Within r²SCAN, the (11-20) surface of MgZn4Te5 (R3m) (6.5 Å film) is found to have an electron affinity χ of 3.49 eV.
Within GGA-PBE, the ZnAs(010) surface (Pbca) (11.0 Å film) is found to have an electron affinity χ of 3.97 eV.
Within r²SCAN+rVV10, an isolated sheet of WSSe (P-3m1) (4 layers) is found to have an electron affinity χ of 4.43 eV.
Experimentally, Ta2O5 (phase not stated) has an electron affinity of 3.3 eV. the Ta2O5(010) surface (Cmmm) (13.0 Å film) was studied in GGA-PBE, where its electron affinity χ equals 4.72 eV.
The (010) surface of SnGeS2 (Cm) (5.8 Å film) was studied in r²SCAN, where its electron affinity χ equals 3.93 eV.
Within GGA-PBEsol, the (11-20) surface of BaAlSiH (P3m1) (10.8 Å film) is found to have an electron affinity χ of 3.29 eV.
the AlGa5N6(10-10) surface (P31m) (4.8 Å film) was studied in r²SCAN, where its electron affinity χ equals 4.01 eV.
Within GGA-PBEsol, the SnSi2Ge3(11-20) surface (P3m1) (4.1 Å film, hydrogen-capped) is found to have an electron affinity χ of 3.01 eV.